First-principles data

ωB97M-V/SMD//B3LYP-D4 run on wet-etch step in which H3PO4 in water breaks the Sc-O bond of the Sc2O3 cluster model Sc(OH)F(H2O)-OSc(OH)2(H2O), 3 additional explicit waters, etchant concentration 1 mol/L, via initial coordination of the entering group to the metal (remark: this method missed its lab check; rough, as its top isn't a saddle; the metal has fewer neighbors than in many solids, so may react far more easily than its film; the metal may hold too few waters; ωB97M-V's barriers on metals are below measured ones; forms with a further bridge, which can be much lower, were left out) finished: gas-phase electronic contribution to ΔG‡ at 25 °C = 65.7 kJ mol⁻¹, continuum solvation contribution to ΔG‡ at 25 °C = -16.8 kJ mol⁻¹, ZPE part of the Gibbs barrier (25 °C) = -10.1 kJ mol⁻¹, thermal enthalpy correction to ΔG‡ (excluding ZPE) at 25 °C = 1.9 kJ mol⁻¹, entropic barrier −TΔS‡ at 25 °C = -5.8 kJ mol⁻¹
ωB97M-V/SMD//B3LYP-D4 run on the aqueous cleavage of the Hf-O bond of Hf(OH)3-OHf(OH)3 (a cluster model of HfO2) by NH3, 3 further explicit waters, etchant at 1 mol/L, a path on which the metal first binds the new group (remark: this method missed its lab check; the metal has fewer neighbors than in many solids, so may react far more easily than its film; the metal may hold too few waters; ωB97M-V's barriers on metals are below measured ones; forms with a further bridge, which can be much lower, were left out) finished: gas-phase electronic contribution to ΔG‡ at 25 °C = 85.6 kJ mol⁻¹, continuum solvation contribution to ΔG‡ at 25 °C = -22.8 kJ mol⁻¹, ZPE part of the Gibbs barrier (25 °C) = 2.5 kJ mol⁻¹, thermal enthalpy correction to ΔG‡ (excluding ZPE) at 25 °C = -3.1 kJ mol⁻¹, entropic barrier −TΔS‡ at 25 °C = 5.9 kJ mol⁻¹
ωB97M-V/SMD//B3LYP-D4 run on hydrolytic cleavage of the Si–N bond in water, aided by H3PO4, at a SiH-NH vertex of the otherwise H-capped Si4(NH)6 cage used to model silicon nitride, 3 additional explicit water molecules, 1 M etchant, associative mechanism (remark: this method missed its lab check; rough, as its top isn't a saddle; ωB97M-V's Si-N barriers are far below those from measured etch rates) finished: gas-phase electronic contribution to ΔG‡ at 25 °C = 18.7 kJ mol⁻¹, continuum solvation contribution to ΔG‡ at 25 °C = -2.5 kJ mol⁻¹, ZPE part of the Gibbs barrier (25 °C) = -1.2 kJ mol⁻¹, thermal enthalpy correction to ΔG‡ (excluding ZPE) at 25 °C = -0.6 kJ mol⁻¹, entropic barrier −TΔS‡ at 25 °C = 1.6 kJ mol⁻¹
ωB97M-V/SMD//B3LYP-D4 run on cleavage of the Si–Ge bond by aqueous HF2⁻ in the Si(SiH3)2(OH)-GeH3 cluster model of SiGe, 3 additional explicit water molecules, 1 M etchant, associative mechanism (remark: this method missed its lab check; rough, as its top isn't a saddle; ωB97M-V's barriers for Ge and SiGe are far above those from measured etch rates) finished: gas-phase electronic contribution to ΔG‡ at 25 °C = -8.8 kJ mol⁻¹, continuum solvation contribution to ΔG‡ at 25 °C = 15.4 kJ mol⁻¹, ZPE part of the Gibbs barrier (25 °C) = 0.4 kJ mol⁻¹, thermal enthalpy correction to ΔG‡ (excluding ZPE) at 25 °C = 1.8 kJ mol⁻¹, entropic barrier −TΔS‡ at 25 °C = 48.4 kJ mol⁻¹
ωB97M-V/SMD//B3LYP-D4 run on bond-cleaving attack of HF, accompanied by AcOH, on the Si–N bond of the Si3N4 cluster model Si(NH2)2F-NHSiH3 in water, associative route in 1 M pre-associated etchant with 3 extra explicit solvent waters (remark: this method missed its lab check; probably overstates the barrier, as another protonated group would leave first; ωB97M-V's Si-N barriers are far below those from measured etch rates) finished: gas-phase electronic contribution to ΔG‡ at 25 °C = 63.6 kJ mol⁻¹, continuum solvation contribution to ΔG‡ at 25 °C = -7.1 kJ mol⁻¹, ZPE part of the Gibbs barrier (25 °C) = -3.9 kJ mol⁻¹, thermal enthalpy correction to ΔG‡ (excluding ZPE) at 25 °C = -0.4 kJ mol⁻¹, entropic barrier −TΔS‡ at 25 °C = -1.8 kJ mol⁻¹
ωB97M-V/SMD//B3LYP-D4 run on the aqueous cleavage of the Ge-N bond of Ge(OH)3-NHGeH3 (a cluster model of germanium oxynitride) by HF, 3 further explicit waters, etchant at 1 mol/L, associative path (remark: this method missed its lab check) finished: gas-phase electronic contribution to ΔG‡ at 25 °C = 73.5 kJ mol⁻¹, continuum solvation contribution to ΔG‡ at 25 °C = -23.5 kJ mol⁻¹, ZPE part of the Gibbs barrier (25 °C) = -7.1 kJ mol⁻¹, thermal enthalpy correction to ΔG‡ (excluding ZPE) at 25 °C = 0.2 kJ mol⁻¹, entropic barrier −TΔS‡ at 25 °C = -1.6 kJ mol⁻¹
ωB97M-V/SMD//B3LYP-D4 run on the aqueous cleavage of the Si-H bond of Si(SiH3)3-H (a cluster model of silicon) by water, 3 further explicit waters, in pure water, associative path (remark: this method missed its lab check) finished: gas-phase electronic contribution to ΔG‡ at 25 °C = 147.6 kJ mol⁻¹, continuum solvation contribution to ΔG‡ at 25 °C = -38.0 kJ mol⁻¹, ZPE part of the Gibbs barrier (25 °C) = -9.9 kJ mol⁻¹, thermal enthalpy correction to ΔG‡ (excluding ZPE) at 25 °C = -1.5 kJ mol⁻¹, entropic barrier −TΔS‡ at 25 °C = 46.9 kJ mol⁻¹
ωB97M-V/SMD//B3LYP-D4 run on oxidation of the Ge–Ge bond in the germanium cluster model GeH(GeH3)(OH)–GeH3 by HO2⁻ in aqueous solution, single-step oxidation in 1 M etchant, 3 extra water molecules treated explicitly (remark: this method missed its lab check; ωB97M-V's barriers for Ge and SiGe are far above those from measured etch rates) finished: gas-phase electronic contribution to ΔG‡ at 25 °C = -80.0 kJ mol⁻¹, continuum solvation contribution to ΔG‡ at 25 °C = 102.2 kJ mol⁻¹, ZPE part of the Gibbs barrier (25 °C) = 5.4 kJ mol⁻¹, thermal enthalpy correction to ΔG‡ (excluding ZPE) at 25 °C = 0.1 kJ mol⁻¹, entropic barrier −TΔS‡ at 25 °C = 54.8 kJ mol⁻¹
ωB97M-V/SMD//B3LYP-D4 run on the aqueous cleavage of the Ge-F bond of Ge(OH)3-F by OH⁻, 3 further explicit waters, etchant at 1 mol/L, associative path (remark: this method missed its lab check) finished: gas-phase electronic contribution to ΔG‡ at 25 °C = 15.9 kJ mol⁻¹, continuum solvation contribution to ΔG‡ at 25 °C = 12.3 kJ mol⁻¹, ZPE part of the Gibbs barrier (25 °C) = -6.8 kJ mol⁻¹, thermal enthalpy correction to ΔG‡ (excluding ZPE) at 25 °C = -3.2 kJ mol⁻¹, entropic barrier −TΔS‡ at 25 °C = 7.4 kJ mol⁻¹
ωB97M-V/SMD//B3LYP-D4 run on Ge–H bond scission by HF2⁻(aq) in the SiGe model cluster GeH(SiH3)2–H, reactants plus 3 explicit H2O, etchant conc. 1 M, direct non-adduct route (remark: this method missed its lab check; ωB97M-V's barriers for Ge and SiGe are far above those from measured etch rates) finished: gas-phase electronic contribution to ΔG‡ at 25 °C = 40.3 kJ mol⁻¹, continuum solvation contribution to ΔG‡ at 25 °C = 41.2 kJ mol⁻¹, ZPE part of the Gibbs barrier (25 °C) = 1.9 kJ mol⁻¹, thermal enthalpy correction to ΔG‡ (excluding ZPE) at 25 °C = 2.2 kJ mol⁻¹, entropic barrier −TΔS‡ at 25 °C = 48.7 kJ mol⁻¹
ωB97M-V/SMD//B3LYP-D4 run on wet-etch step in which H3PO4 in water breaks the Hf-O bond of the HfO2 cluster model Hf(OH)2F-OHf(OH)3, 3 additional explicit waters, etchant concentration 1 mol/L, via initial coordination of the entering group to the metal (remark: this method missed its lab check; the metal has fewer neighbors than in many solids, so may react far more easily than its film; the metal may hold too few waters; ωB97M-V's barriers on metals are below measured ones; forms with a further bridge, which can be much lower, were left out) finished: gas-phase electronic contribution to ΔG‡ at 25 °C = 99.7 kJ mol⁻¹, continuum solvation contribution to ΔG‡ at 25 °C = -26.4 kJ mol⁻¹, ZPE part of the Gibbs barrier (25 °C) = 1.5 kJ mol⁻¹, thermal enthalpy correction to ΔG‡ (excluding ZPE) at 25 °C = 0.9 kJ mol⁻¹, entropic barrier −TΔS‡ at 25 °C = -2.6 kJ mol⁻¹
ωB97M-V/SMD//B3LYP-D4 run on Zr–O bond cleavage in Zr(OH)3-OZr(OH)3 (ZrO2 cluster model) by HO2⁻ in aqueous solution with the anion's O–O bond left intact, 3 additional explicit waters, etchant concentration 1 mol/L, via initial coordination of the entering group to the metal (remark: this method missed its lab check; the metal has fewer neighbors than in many solids, so may react far more easily than its film; the metal may hold too few waters; ωB97M-V's barriers on metals are below measured ones; forms with a further bridge, which can be much lower, were left out) finished: gas-phase electronic contribution to ΔG‡ at 25 °C = -2.3 kJ mol⁻¹, continuum solvation contribution to ΔG‡ at 25 °C = 48.4 kJ mol⁻¹, ZPE part of the Gibbs barrier (25 °C) = 3.8 kJ mol⁻¹, thermal enthalpy correction to ΔG‡ (excluding ZPE) at 25 °C = -2.8 kJ mol⁻¹, entropic barrier −TΔS‡ at 25 °C = 4.3 kJ mol⁻¹